Relaxed structures from a DFT study of Sc on Zn's site in ZnS (F-43m)

They can include metastable forms and reference structures, such as a clean host or a free molecule. Learned potentials proposed many of the starting structures, and made any amorphous part.

A periodic cell (S108ScZn107, net moment 1 μB), relaxed in HSE06:
216
Lattice="0 16.1704 0 -16.1704 0 0 0 0 16.1704" pbc="T T T"
Zn -5.409 0.005 0.019
Zn 0 0 0.002
Zn -13.47 2.701 0.012
Zn -8.084 2.699 -0.001
Zn -2.699 2.699 0.008
Zn -10.777 5.393 0
Zn -5.391 5.391 -0.001
Zn -0.005 5.409 0.019
Zn -13.471 8.086 0
Zn -8.085 8.085 -0.001
Zn -2.699 8.084 0
Zn -16.165 10.761 0.019
Zn -10.779 10.779 -0.001
Zn -5.393 10.777 0.001
Zn -13.471 13.471 0.007
Zn -8.086 13.471 -0.001
Zn -2.701 13.47 0.012
Zn -10.762 16.166 0.019
S -14.822 1.348 1.349
S -6.739 4.047 1.346
S -9.431 6.74 1.348
S -4.046 6.739 1.346
S -12.124 9.432 1.346
S -6.739 9.431 1.348
S -9.431 12.124 1.346
S -1.348 14.822 1.349
S -9.424 1.353 1.354
S -4.047 1.35 1.352
S -12.121 4.05 1.353
S -1.35 4.047 1.352
S -14.817 6.747 1.354
S -1.353 9.424 1.354
S -14.82 12.124 1.352
S -4.05 12.121 1.353
S -12.123 14.82 1.352
S -6.747 14.817 1.354
Zn -13.473 0 2.695
Zn -8.085 0 2.695
Zn -2.697 0 2.695
Zn -10.776 2.7 2.696
Zn -5.395 2.7 2.695
Zn 0 2.697 2.695
Zn -13.471 5.395 2.695
Zn -8.085 5.392 2.695
Zn -2.7 5.395 2.695
Zn -10.778 8.085 2.695
Zn -5.392 8.085 2.695
Zn 0 8.085 2.695
Zn -13.47 10.776 2.695
Zn -8.085 10.778 2.695
Zn -2.7 10.776 2.696
Zn -10.776 13.471 2.695
Zn -5.395 13.471 2.696
Zn 0 13.473 2.695
S -1.348 1.348 4.041
S -12.123 1.35 4.038
S -6.747 1.353 4.036
S -14.82 4.047 4.038
S -9.431 4.047 4.044
S -4.05 4.05 4.037
S -12.124 6.739 4.044
S -6.739 6.74 4.042
S -1.353 6.747 4.036
S -14.817 9.424 4.036
S -9.431 9.431 4.042
S -4.047 9.432 4.044
S -12.12 12.121 4.037
S -6.739 12.124 4.044
S -1.35 12.124 4.038
S -14.822 14.822 4.041
S -9.423 14.817 4.036
S -4.047 14.82 4.038
Zn -10.761 0.005 5.371
Zn 0 0 5.389
Zn -13.471 2.7 5.383
Zn -8.086 2.699 5.391
Zn -2.701 2.701 5.378
Zn -16.165 5.409 5.371
Zn -10.779 5.391 5.391
Zn -5.393 5.393 5.39
Zn -13.471 8.084 5.391
Zn -8.085 8.085 5.391
Zn -2.699 8.086 5.391
Zn -10.777 10.777 5.39
Zn -5.391 10.779 5.391
Zn -0.005 10.761 5.371
Zn -13.47 13.47 5.378
Zn -8.084 13.471 5.391
Zn -2.699 13.471 5.383
Zn -5.409 16.166 5.372
S -9.431 1.35 6.737
S -14.818 1.353 6.729
S -4.074 1.357 6.703
S -12.127 4.044 6.737
S -6.741 4.048 6.736
S -1.357 4.074 6.703
S -14.821 6.74 6.737
S -9.432 6.738 6.738
S -4.047 6.742 6.736
S -12.123 9.429 6.736
S -6.738 9.432 6.738
S -1.349 9.431 6.737
S -14.813 12.097 6.703
S -9.429 12.123 6.736
S -4.043 12.127 6.738
S -12.096 14.813 6.702
S -6.74 14.821 6.737
S -1.352 14.818 6.729
Zn -2.738 0.005 8.037
Zn -0.004 2.738 8.037
Zn -16.166 13.433 8.036
Zn -13.432 16.167 8.036
Zn -8.085 0 8.085
Zn -10.78 2.696 8.085
Zn -5.396 2.698 8.081
Zn -13.475 5.391 8.085
Zn -8.087 5.392 8.085
Zn -2.698 5.396 8.081
Zn -10.779 8.084 8.085
Zn -5.391 8.087 8.085
Zn 0 8.085 8.085
Zn -13.473 10.774 8.081
Zn -8.084 10.779 8.085
Zn -2.696 10.78 8.085
Zn -10.774 13.473 8.081
Zn -5.391 13.475 8.086
S -1.435 1.436 9.32
S -14.733 14.735 9.319
S -12.131 1.348 9.43
S -6.736 1.347 9.433
S -14.822 4.039 9.43
S -9.431 4.043 9.433
S -4.062 4.062 9.426
S -12.127 6.739 9.432
S -6.742 6.742 9.43
S -1.347 6.736 9.433
S -14.823 9.435 9.433
S -9.428 9.428 9.43
S -4.043 9.432 9.432
S -12.108 12.108 9.425
S -6.739 12.128 9.432
S -1.347 12.132 9.43
S -9.434 14.824 9.433
S -4.039 14.823 9.43
Zn -10.784 0 10.78
Zn -5.386 0 10.78
Zn -13.449 2.721 10.785
Zn -8.085 2.694 10.78
Zn -2.721 2.722 10.776
Zn -10.77 5.401 10.778
Zn -5.401 5.401 10.782
Zn 0 5.386 10.78
Zn -13.476 8.085 10.78
Zn -8.085 8.085 10.78
Zn -2.694 8.085 10.78
Zn -10.77 10.77 10.782
Zn -5.401 10.769 10.778
Zn 0 10.784 10.78
Zn -13.448 13.449 10.776
Zn -2.722 13.448 10.784
Zn -8.085 13.476 10.78
Sc -0.001 16.169 10.78
S -9.434 1.347 12.127
S -4.039 1.348 12.13
S -6.739 4.043 12.128
S -1.347 4.039 12.13
S -12.109 4.062 12.135
S -14.823 6.736 12.127
S -9.428 6.742 12.13
S -4.043 6.739 12.128
S -12.127 9.432 12.128
S -6.742 9.428 12.13
S -1.347 9.435 12.127
S -14.823 12.132 12.13
S -9.431 12.128 12.128
S -4.062 12.108 12.135
S -12.131 14.823 12.13
S -6.736 14.824 12.127
S -14.736 1.434 12.239
S -1.436 14.734 12.241
Zn -13.433 0.005 13.524
Zn -8.085 0 13.475
Zn -16.166 2.737 13.524
Zn -10.774 2.698 13.479
Zn -5.391 2.696 13.475
Zn -13.473 5.396 13.48
Zn -8.084 5.392 13.476
Zn -2.696 5.391 13.475
Zn -10.779 8.087 13.476
Zn -5.392 8.084 13.476
Zn 0 8.085 13.475
Zn -13.475 10.78 13.475
Zn -8.087 10.779 13.476
Zn -2.698 10.774 13.48
Zn -0.004 13.432 13.525
Zn -10.78 13.475 13.475
Zn -5.396 13.472 13.479
Zn -2.738 16.167 13.525
S -6.74 1.35 14.823
S -1.352 1.353 14.831
S -9.429 4.048 14.825
S -4.043 4.043 14.823
S -12.123 6.742 14.825
S -6.738 6.738 14.823
S -1.349 6.74 14.823
S -14.821 9.431 14.823
S -9.432 9.433 14.823
S -4.047 9.429 14.825
S -12.127 12.127 14.823
S -6.742 12.123 14.825
S -14.818 14.818 14.831
S -9.431 14.821 14.823
S -12.097 1.357 14.857
S -14.813 4.074 14.857
S -1.357 12.096 14.858
S -4.074 14.813 14.858

A periodic cell (S108ScZn107, charge +1), relaxed in HSE06:
216
Lattice="0 16.1704 0 -16.1704 0 0 0 0 16.1704" pbc="T T T"
Zn -10.764 0 0
Zn -5.406 0 0
Sc 0.001 0.001 -0.001
Zn -8.085 2.699 0
Zn -2.748 2.748 0.027
Zn -5.403 5.403 0.003
Zn 0 5.406 0
Zn -13.471 8.085 0
Zn -8.085 8.085 0
Zn -2.699 8.085 0
Zn -10.768 10.768 0.003
Zn 0 10.764 0
Zn -13.422 13.422 0.027
Zn -8.085 13.471 0
S -9.43 1.348 1.348
S -4.05 1.348 1.348
S -6.739 4.044 1.347
S -1.348 4.049 1.348
S -14.822 6.74 1.348
S -4.044 6.739 1.347
S -12.126 9.431 1.347
S -1.348 9.431 1.348
S -14.822 12.121 1.348
S -9.431 12.126 1.347
S -12.121 14.822 1.348
S -6.74 14.822 1.348
S -14.767 1.403 1.404
S -12.113 4.057 1.356
S -9.429 6.741 1.35
S -6.741 9.429 1.35
S -4.056 12.114 1.356
S -1.402 14.768 1.402
Zn -8.085 0 2.699
Zn -2.748 0.027 2.748
Zn -10.767 2.699 2.699
Zn -5.402 2.704 2.704
Zn -0.027 2.748 2.748
Zn -13.472 5.403 2.699
Zn -8.085 5.393 2.698
Zn -2.704 5.402 2.704
Zn -10.777 8.086 2.698
Zn -5.393 8.084 2.698
Zn 0 8.085 2.699
Zn -13.466 10.768 2.704
Zn -8.086 10.777 2.698
Zn -2.699 10.767 2.699
Zn -16.143 13.422 2.748
Zn -10.768 13.466 2.704
Zn -5.403 13.472 2.699
Zn -13.422 16.143 2.749
S -6.739 1.347 4.044
S -1.348 1.348 4.05
S -9.43 4.045 4.045
S -4.043 4.043 4.043
S -12.125 6.74 4.045
S -6.738 6.738 4.044
S -1.347 6.739 4.044
S -14.823 9.431 4.044
S -9.433 9.433 4.044
S -4.045 9.43 4.045
S -12.128 12.128 4.043
S -6.74 12.125 4.045
S -14.822 14.822 4.05
S -9.431 14.823 4.044
S -12.113 1.356 4.057
S -14.814 4.057 4.057
S -1.356 12.114 4.056
S -4.056 14.815 4.056
Zn -5.403 0.003 5.403
Zn 0 0 5.406
Zn -13.472 2.699 5.403
Zn -8.085 2.698 5.393
Zn -2.704 2.704 5.402
Zn -10.777 5.393 5.393
Zn -5.393 5.393 5.393
Zn -0.003 5.403 5.403
Zn -13.472 8.086 5.393
Zn -8.085 8.085 5.392
Zn -2.698 8.084 5.393
Zn -16.167 10.768 5.403
Zn -10.778 10.778 5.393
Zn -5.393 10.777 5.393
Zn -13.467 13.466 5.403
Zn -8.086 13.472 5.394
Zn -2.699 13.472 5.403
Zn -10.768 16.167 5.403
S -14.822 1.348 6.74
S -4.044 1.347 6.739
S -9.429 1.35 6.741
S -12.125 4.045 6.74
S -6.738 4.044 6.738
S -1.347 4.044 6.739
S -14.82 6.741 6.741
S -9.432 6.738 6.738
S -4.044 6.738 6.738
S -12.126 9.433 6.738
S -6.738 9.432 6.738
S -1.35 9.429 6.741
S -14.823 12.126 6.739
S -9.433 12.126 6.738
S -4.045 12.125 6.74
S -12.126 14.823 6.739
S -6.741 14.82 6.741
S -1.348 14.822 6.74
Zn -13.471 0 8.085
Zn -8.085 0 8.085
Zn -2.699 0 8.085
Zn -10.777 2.698 8.086
Zn -5.393 2.698 8.085
Zn 0 2.699 8.085
Zn -13.472 5.393 8.086
Zn -8.085 5.392 8.085
Zn -2.698 5.393 8.085
Zn -10.778 8.085 8.085
Zn -5.392 8.085 8.085
Zn 0 8.085 8.085
Zn -13.472 10.777 8.085
Zn -8.085 10.778 8.085
Zn -2.698 10.777 8.086
Zn -10.777 13.472 8.085
Zn -5.393 13.472 8.086
Zn 0 13.471 8.085
S -12.126 1.347 9.431
S -1.348 1.348 9.43
S -6.741 1.35 9.429
S -14.823 4.044 9.431
S -9.433 4.044 9.433
S -4.045 4.045 9.43
S -12.126 6.738 9.433
S -6.738 6.738 9.432
S -1.35 6.741 9.429
S -14.82 9.429 9.429
S -9.432 9.432 9.432
S -4.044 9.433 9.433
S -12.125 12.125 9.43
S -6.738 12.126 9.433
S -1.347 12.126 9.431
S -14.822 14.822 9.43
S -9.429 14.82 9.429
S -4.044 14.823 9.431
Zn -10.768 0.003 10.768
Zn 0 0 10.764
Zn -13.467 2.704 10.768
Zn -8.086 2.698 10.777
Zn -2.699 2.699 10.767
Zn -16.167 5.403 10.768
Zn -10.778 5.393 10.778
Zn -5.393 5.393 10.777
Zn -13.472 8.084 10.777
Zn -8.085 8.085 10.778
Zn -2.698 8.086 10.777
Zn -10.777 10.777 10.777
Zn -5.393 10.778 10.778
Zn -0.003 10.768 10.768
Zn -13.472 13.472 10.767
Zn -8.085 13.472 10.777
Zn -2.704 13.466 10.768
Zn -5.403 16.167 10.768
S -14.822 1.348 12.121
S -9.431 1.347 12.126
S -4.057 1.356 12.113
S -12.128 4.043 12.128
S -6.74 4.045 12.125
S -1.356 4.057 12.113
S -14.823 6.739 12.126
S -9.433 6.738 12.126
S -4.045 6.74 12.125
S -12.125 9.43 12.125
S -6.738 9.433 12.126
S -1.347 9.431 12.126
S -14.814 12.114 12.113
S -9.43 12.125 12.125
S -4.043 12.128 12.128
S -12.113 14.815 12.113
S -6.739 14.823 12.126
S -1.348 14.822 12.121
Zn -13.422 0.027 13.422
Zn -16.144 2.748 13.422
Zn -0.027 13.422 13.422
Zn -2.748 16.143 13.422
Zn -8.085 0 13.471
Zn -10.768 2.704 13.467
Zn -5.403 2.699 13.472
Zn -13.467 5.402 13.467
Zn -8.086 5.393 13.472
Zn -2.699 5.403 13.472
Zn -10.777 8.084 13.472
Zn -5.393 8.086 13.472
Zn 0 8.085 13.471
Zn -13.472 10.767 13.472
Zn -8.085 10.777 13.472
Zn -2.704 10.768 13.466
Zn -10.767 13.472 13.472
Zn -5.403 13.466 13.467
S -12.121 1.348 14.822
S -6.74 1.348 14.822
S -1.404 1.403 14.767
S -14.822 4.049 14.822
S -9.431 4.044 14.823
S -4.057 4.057 14.814
S -12.126 6.739 14.823
S -6.741 6.741 14.82
S -1.348 6.74 14.822
S -14.822 9.431 14.822
S -9.429 9.429 14.82
S -4.044 9.431 14.823
S -12.113 12.114 14.814
S -6.739 12.126 14.823
S -1.348 12.121 14.822
S -14.767 14.767 14.767
S -9.43 14.822 14.822
S -4.05 14.822 14.822
Zn -13.422 2.748 16.144
Zn -2.748 13.422 16.143
Zn -10.768 5.403 16.167
Zn -5.402 10.768 16.167

A periodic cell (S108ScZn107, charge +1), relaxed in HSE06:
216
Lattice="0 16.1704 0 -16.1704 0 0 0 0 16.1704" pbc="T T T"
Zn -5.403 0.003 0.012
Zn 0 0 0.016
Zn -13.472 2.699 0.013
Zn -8.085 2.699 0.003
Zn -2.704 2.704 0.012
Zn -10.777 5.393 0.003
Zn -5.393 5.393 0.002
Zn -0.003 5.403 0.012
Zn -13.472 8.086 0.003
Zn -8.085 8.085 0.002
Zn -2.698 8.085 0.003
Zn -16.168 10.768 0.012
Zn -10.778 10.778 0.002
Zn -5.393 10.778 0.003
Zn -13.467 13.467 0.012
Zn -8.086 13.472 0.003
Zn -2.699 13.472 0.013
Zn -10.768 16.168 0.013
S -14.822 1.349 1.349
S -4.044 1.348 1.349
S -12.125 4.046 1.35
S -6.738 4.044 1.347
S -1.347 4.045 1.349
S -9.432 6.739 1.348
S -4.044 6.738 1.347
S -12.126 9.433 1.347
S -6.738 9.432 1.348
S -14.823 12.126 1.349
S -9.433 12.127 1.347
S -4.045 12.125 1.35
S -12.126 14.823 1.349
S -1.348 14.822 1.349
S -9.429 1.351 1.351
S -14.82 6.741 1.351
S -1.35 9.43 1.351
S -6.741 14.82 1.351
Zn -13.472 0 2.695
Zn -8.085 0 2.695
Zn -2.699 0 2.695
Zn -10.777 2.699 2.696
Zn -5.394 2.698 2.694
Zn 0 2.699 2.695
Zn -13.472 5.394 2.696
Zn -8.085 5.392 2.695
Zn -2.698 5.394 2.694
Zn -10.778 8.085 2.695
Zn -5.392 8.085 2.695
Zn 0 8.085 2.695
Zn -13.472 10.777 2.694
Zn -8.085 10.779 2.695
Zn -2.698 10.777 2.695
Zn -10.777 13.472 2.694
Zn -5.394 13.472 2.695
Zn 0 13.472 2.695
S -12.126 1.348 4.041
S -1.348 1.349 4.04
S -6.741 1.351 4.039
S -14.823 4.045 4.041
S -9.433 4.044 4.042
S -4.045 4.046 4.04
S -12.126 6.738 4.042
S -6.738 6.739 4.042
S -1.35 6.741 4.039
S -14.82 9.43 4.039
S -9.432 9.432 4.042
S -4.044 9.433 4.042
S -12.125 12.125 4.04
S -6.738 12.127 4.042
S -1.347 12.126 4.041
S -14.822 14.822 4.04
S -9.429 14.82 4.039
S -4.044 14.823 4.041
Zn -10.768 0.003 5.377
Zn 0 0 5.374
Zn -13.467 2.704 5.378
Zn -8.086 2.699 5.387
Zn -2.699 2.699 5.377
Zn -16.167 5.403 5.377
Zn -10.778 5.393 5.387
Zn -5.393 5.393 5.387
Zn -13.472 8.085 5.387
Zn -8.085 8.085 5.388
Zn -2.698 8.086 5.387
Zn -10.777 10.778 5.387
Zn -5.393 10.778 5.387
Zn -0.003 10.768 5.377
Zn -13.472 13.472 5.377
Zn -8.085 13.472 5.387
Zn -2.704 13.467 5.378
Zn -5.403 16.168 5.377
S -14.822 1.348 6.731
S -9.431 1.348 6.736
S -4.057 1.356 6.723
S -12.128 4.043 6.737
S -6.74 4.046 6.735
S -1.356 4.057 6.723
S -14.823 6.74 6.736
S -9.433 6.738 6.736
S -4.045 6.741 6.735
S -12.125 9.43 6.735
S -6.738 9.433 6.736
S -1.347 9.431 6.736
S -14.815 12.114 6.723
S -9.43 12.125 6.735
S -4.043 12.128 6.737
S -12.113 14.815 6.723
S -6.739 14.823 6.736
S -1.348 14.823 6.73
Zn -13.422 0.027 8.032
Zn -16.144 2.749 8.032
Zn -0.027 13.422 8.032
Zn -2.749 16.143 8.032
Zn -8.085 0 8.081
Zn -10.768 2.704 8.076
Zn -5.403 2.699 8.081
Zn -13.467 5.403 8.076
Zn -8.086 5.394 8.082
Zn -2.699 5.403 8.081
Zn -10.777 8.085 8.082
Zn -5.394 8.086 8.082
Zn 0 8.085 8.081
Zn -13.472 10.767 8.081
Zn -8.085 10.777 8.082
Zn -2.704 10.768 8.076
Zn -10.767 13.472 8.081
Zn -5.403 13.467 8.076
S -12.121 1.348 9.432
S -6.74 1.349 9.432
S -1.404 1.403 9.377
S -14.822 4.05 9.432
S -9.431 4.045 9.433
S -4.057 4.057 9.424
S -12.126 6.74 9.433
S -6.741 6.741 9.43
S -1.348 6.74 9.432
S -14.822 9.431 9.432
S -9.429 9.43 9.43
S -4.044 9.431 9.433
S -12.113 12.114 9.424
S -6.739 12.126 9.433
S -1.348 12.121 9.432
S -14.767 14.767 9.377
S -9.431 14.822 9.432
S -4.05 14.823 9.432
Zn -10.764 0 10.78
Zn -5.407 0 10.78
Sc 0.001 0.001 10.779
Zn -13.422 2.748 10.754
Zn -8.085 2.699 10.78
Zn -2.748 2.748 10.807
Zn -10.768 5.403 10.777
Zn -5.403 5.403 10.783
Zn 0 5.406 10.78
Zn -13.471 8.085 10.78
Zn -8.085 8.085 10.78
Zn -2.699 8.085 10.78
Zn -10.768 10.768 10.783
Zn -5.403 10.768 10.777
Zn 0 10.764 10.78
Zn -13.422 13.422 10.807
Zn -2.748 13.423 10.753
Zn -8.085 13.472 10.78
S -9.431 1.349 12.128
S -4.05 1.348 12.128
S -6.739 4.045 12.127
S -1.348 4.05 12.128
S -12.113 4.057 12.136
S -14.822 6.74 12.128
S -9.429 6.741 12.13
S -4.044 6.74 12.127
S -12.126 9.431 12.127
S -6.741 9.43 12.13
S -1.348 9.431 12.128
S -14.822 12.121 12.128
S -9.431 12.126 12.127
S -4.057 12.114 12.136
S -12.121 14.823 12.128
S -6.74 14.822 12.128
S -14.767 1.404 12.184
S -1.402 14.769 12.182
Zn -8.085 0 13.479
Zn -2.748 0.027 13.528
Zn -10.767 2.699 13.479
Zn -5.403 2.704 13.484
Zn -0.027 2.748 13.529
Zn -13.472 5.403 13.479
Zn -8.085 5.394 13.478
Zn -2.704 5.403 13.484
Zn -10.777 8.086 13.478
Zn -5.394 8.085 13.478
Zn 0 8.085 13.479
Zn -13.467 10.768 13.484
Zn -8.086 10.777 13.478
Zn -2.699 10.767 13.479
Zn -16.143 13.423 13.528
Zn -10.768 13.467 13.484
Zn -5.403 13.472 13.479
Zn -13.422 16.143 13.529
S -6.739 1.348 14.824
S -1.348 1.348 14.83
S -12.113 1.356 14.837
S -9.43 4.046 14.825
S -4.043 4.043 14.823
S -14.815 4.057 14.837
S -12.125 6.741 14.825
S -6.738 6.738 14.824
S -1.347 6.739 14.824
S -14.823 9.431 14.824
S -9.433 9.433 14.824
S -4.045 9.43 14.825
S -12.128 12.128 14.823
S -6.74 12.125 14.825
S -1.356 12.114 14.837
S -14.822 14.822 14.83
S -9.431 14.823 14.824
S -4.057 14.815 14.837
